Calculated properties

Q: What does GGA-PBE give for ordered Zr₀.₅Ti₀.₅O₂ [Pmmm, No. 47] (+2% strain along [001], no Poisson relaxation)?
A: The hole mass (harmonic mean over directions) is 2.689 m_e, the energy relative to the unstrained cell is 5.283 meV/atom and the uniaxial stress, positive in tension is 7.330 GPa.